Within r2SCAN+rVV10, the reaction Hf(NMe2)4 → C8H23HfN4* + H* (by C-H scission; Hf(NMe2)4 = tetrakis(dimethylamido)hafnium) at a full inhibitor layer of benzenethiol (bound by PhSH → C6H5S* + ½ H2; 2.0 per nm²), less one molecule per cell, on clean (110) surface of tungsten (A = 1.48 nm² per cell) is found to have a Bader atomic charge of the W atom taking part in the reaction, at the transition state of 0.29 e, a Bader atomic charge of the C atom taking part in the reaction, at the transition state of 0.12 e and a Bader atomic charge of the H atom taking part in the reaction, at the transition state of -0.18 e.